Calculated properties

| Crystal | Space group | Theory | Calculated band gap [eV] |
|---|---|---|---|
| LiIn2AlCl6 | P-3m1 | HSE | 4.35 |
| Li2O3Tc | C2/m, no. 12 | r²SCAN | 1.44 |
| LaS3Sc | Pnma, no. 62 | r²SCANh | 1.05 |
| AgCdPd2 | I4/mmm, no. 139 | r²SCAN | 0.00 |
| CoH3Na | Pm-3m, no. 221 | GGA-PBE | 0.00 |
| Ni4S4Se3Te | R3, no. 146 | r²SCAN | 0.39 |
| vanadium phosphorus triselenide | R-3, no. 148 | HSE06+D3 | 2.40 |
| Bi2MnGaO6 | Cm | r²SCAN+rVV10 | 0.49 |